crystal, symmetry, system, functional, remark, result
B2 ScAg, -, -, RPBE + Boltzmann transport with electron-phonon scattering, the same calculation in r2SCAN missed its lab check on Hall coefficients for a constant mean free path, ordinary Hall coefficient for ωcτ ≪ 1 at 295 K (RH < 0 for electrons) 0.551 ×10⁻¹⁰ m³/C; phonon-limited μH(295 K) 3.0 cm²/(V s)
Li₂Pt, No. 191, relaxed using the r2SCAN functional, r2SCAN + Boltzmann transport with a constant relaxation time, this method missed its lab check on Hall coefficients for a constant mean free path; the lattice has imaginary phonons at 295 K in one or more functionals; a component's sign depends on the scattering that is assumed; so anisotropic that a polycrystal's value can lie far from the mean, "normal Hall coefficient at 295 K (low field along a, negative for n-type conduction) -1.23 ×10⁻¹⁰ m³/C; ordinary part of the weak-field Hall coefficient at 295 K for H//c (RH < 0 if electron-like) 0.510 ×10⁻¹⁰ m³/C; direction-averaged initial slope dρ_H/dB of the ordinary Hall resistivity at 295 K (negative if electron-like) -0.652 ×10⁻¹⁰ m³/C"
ZrNi2Al5, I4/mmm, r2SCAN structure, r2SCAN + Boltzmann transport with a constant relaxation time, this method missed its lab check on Hall coefficients for a constant mean free path; so anisotropic that a polycrystal's value can lie far from the mean, "normal Hall coefficient at 295 K (low field along a, negative for n-type conduction) 1.92 ×10⁻¹⁰ m³/C; ordinary part of the weak-field Hall coefficient at 295 K for H//c (RH < 0 if electron-like) -0.045 ×10⁻¹⁰ m³/C; direction-averaged initial slope dρ_H/dB of the ordinary Hall resistivity at 295 K (negative if electron-like) 1.26 ×10⁻¹⁰ m³/C"
BaPtIn2, Cmcm, "r2SCAN structure, axes a < c < b", LAK + Boltzmann transport with a constant relaxation time, the same calculation in r2SCAN missed its lab check on Hall coefficients for a constant mean free path; the mean Hall coefficient's sign depends on the scattering that is assumed, "normal Hall coefficient at 295 K (low field along a, negative for n-type conduction) -2.25 ×10⁻¹⁰ m³/C; initial slope dρ_H/dB of the ordinary Hall resistivity for B ∥ b at 295 K (negative if electron-like) 5.61 ×10⁻¹⁰ m³/C; ordinary part of the weak-field Hall coefficient at 295 K for H//c (RH < 0 if electron-like) 1.49 ×10⁻¹⁰ m³/C; direction-averaged initial slope dρ_H/dB of the ordinary Hall resistivity at 295 K (negative if electron-like) 1.62 ×10⁻¹⁰ m³/C"
Y₂CH₂, No. 164, relaxed using the r2SCAN functional, r2SCAN with spin–orbit coupling + Boltzmann transport with a constant mean free path, the same calculation in r2SCAN missed its lab check; the mean Hall coefficient's sign depends on the scattering that is assumed, "normal Hall coefficient at 295 K (low field along a, negative for n-type conduction) -57.1 ×10⁻¹⁰ m³/C; ordinary part of the weak-field Hall coefficient at 295 K for H//c (RH < 0 if electron-like) -37.5 ×10⁻¹⁰ m³/C; direction-averaged initial slope dρ_H/dB of the ordinary Hall resistivity at 295 K (negative if electron-like) -50.5 ×10⁻¹⁰ m³/C"
La4Al5Br2, Cmmm, "r2SCAN structure, axes c < a < b", PBEsol + Boltzmann transport with a constant relaxation time, the same calculation in r2SCAN missed its lab check on Hall coefficients for a constant mean free path; so anisotropic that a polycrystal's value can lie far from the mean, "normal Hall coefficient at 295 K (low field along a, negative for n-type conduction) -12.1 ×10⁻¹⁰ m³/C; initial slope dρ_H/dB of the ordinary Hall resistivity for B ∥ b at 295 K (negative if electron-like) -9.49 ×10⁻¹⁰ m³/C; ordinary part of the weak-field Hall coefficient at 295 K for H//c (RH < 0 if electron-like) -3.44 ×10⁻¹⁰ m³/C; direction-averaged initial slope dρ_H/dB of the ordinary Hall resistivity at 295 K (negative if electron-like) -8.34 ×10⁻¹⁰ m³/C"
La₃Pd₄, No. 148, relaxed using the r2SCAN functional, r2SCAN + Boltzmann transport with a constant mean free path, "this method missed its lab check; the mean Hall coefficient's sign depends on the scattering that is assumed; the bands' parts of the mean Hall coefficient nearly cancel, so unequal scattering could change even its sign; so anisotropic that a polycrystal's value can lie far from the mean", "normal Hall coefficient at 295 K (low field along a, negative for n-type conduction) -1.55 ×10⁻¹⁰ m³/C; ordinary part of the weak-field Hall coefficient at 295 K for H//c (RH < 0 if electron-like) 0.510 ×10⁻¹⁰ m³/C; direction-averaged initial slope dρ_H/dB of the ordinary Hall resistivity at 295 K (negative if electron-like) -0.866 ×10⁻¹⁰ m³/C"
PdCu₄, No. 84, relaxed using the r2SCAN functional, LAK + Boltzmann transport with a constant mean free path, the same calculation in r2SCAN missed its lab check, "normal Hall coefficient at 295 K (low field along a, negative for n-type conduction) -1.20 ×10⁻¹⁰ m³/C; ordinary part of the weak-field Hall coefficient at 295 K for H//c (RH < 0 if electron-like) 1.69 ×10⁻¹⁰ m³/C; direction-averaged initial slope dρ_H/dB of the ordinary Hall resistivity at 295 K (negative if electron-like) -0.238 ×10⁻¹⁰ m³/C"